DFT results

Within rev-vdW-DF2, SiH3(NEt2) adsorbed on Ru(0001), with a full layer of H in fcc hollows (coverage 0.99 per nm², intact) is found to have a shortest bond from adsorbate Si to surface Ru of 2.41 Å.

Within rev-vdW-DF2, cyclo[C(CH2CH3)(Si)CHCHCHCH] on Ru/Si-terminated CsCl-type RuSi(110) is found to have a shortest bond from adsorbate Si to surface Ru of 2.39 Å, a shortest bond from adsorbate Si to surface Si of 2.44 Å, a shortest bond from adsorbate C to surface Ru of 2.27 Å, a longest C-C bond length within the adsorbate of 1.56 Å and a C-Si bond length within the adsorbate of 1.98 Å.

Within r2SCAN+rVV10, SiH4 adsorbed on bare RuAl(110) (coverage 1.00 per nm², reacted: split into SiH2 (on Ru) and 2 × H (on Ru), 2 Si-H bonds opened) is found to have a shortest bond from adsorbate Si to surface Ru of 2.39 Å and a shortest bond from adsorbate H to surface Ru of 1.77 Å.